Computed values

β-MgMoO4; r2SCAN; shear modulus 34 GPa; Young's modulus 92 GPa
Ba5Sr2O5(O2)2 (space group I4/mmm); r2SCAN; shear modulus 40 GPa; Young's modulus 103 GPa